Q: What does HSE give for AgCuHgSnS4 [I-4]?
A: The electron band mass is 0.12 m_e.

Task: estimate the r²SCAN result for Al₂NP [P3m1] (remark: doubtful: the gap is so narrow that the bands may be inverted).
Answer: electron band mass 0.23 m_e

Task: estimate the LDA result for MgCdZn2Se4 [Pmm2].
Answer: electron band mass 0.10 m_e

Q: What does AM05 give for CdNa₂GeS₄ [I4̄]?
A: The electron band mass is 0.32 m_e.

Task: estimate the r²SCAN+SOC result for AuNa₃C₄N₄ [R3c].
Answer: electron band mass 4.17 m_e

Task: estimate the r²SCAN+D3(BJ) result for InScGaY2N5 [Cm].
Answer: electron band mass 0.34 m_e

Q: What does EV93 give for Cd2ZnSeTe2 [P3m1]?
A: The electron band mass is 0.12 m_e.

Q: What does r²SCAN give for WLu₂O₆ [I4̄2m]?
A: The electron band mass is 2.42 m_e.